{"compound": "zinc-blende ZnS", "space_group": "F-43m", "system": "Pt on Zn's site", "method": "HSE06", "nearest-neighbour distance d_NN of Pt (neighbour: S), charge -2 [Å]": 2.24, "off-centre displacement of the Pt atom at charge -2 [Å]": 1.11}
{"compound": "the intermediate in the aqueous cleavage of the Si-O bond of Si(CF3)(OH)2-OSiH3 (a cluster model of a low-k film or a silane's monolayer) by OH⁻", "system": "3 further explicit waters, etchant at 1 mol/L, associative path; at this point: adduct", "method": "B3LYP-D4/C-PCM", "silicon–oxygen separation along the bond to the leaving group [Å]": 1.758}
{"compound": "amorphous oxide of In and Zn in the atomic ratio 1:1", "system": "Zn atom (bonded to 4 O; 2.16 Å from the defect) at an O vacancy (charge +2; the missing O was bonded to 1 In and 3 Zn; nearest metals In at 1.9 Å, Zn at 2.2 Å, Zn at 2.6 Å, Zn at 3.0 Å and Zn at 3.3 Å)", "method": "LAK on r2SCAN geometries", "remark": "such values missed their lab check; a learned potential made the glass; includes a lasting rearrangement of the glass", "⁶⁷Zn quadrupole coupling C_Q (eQV_zz/h) [MHz]": -25.6}
{"compound": "amorphous Ga-Zn oxide (Ga:Zn = 1:1)", "system": "O atom (bonded to 1 Ga and 2 Zn at 1.82 to 1.95 Å) (the 2nd highest in coupling of 3 such), defect-free, quenched sample 5", "method": "LAK on r2SCAN geometries", "remark": "such values missed their lab check; a learned potential made the glass", "NQCC C_Q for ¹⁷O [MHz]": 4.16}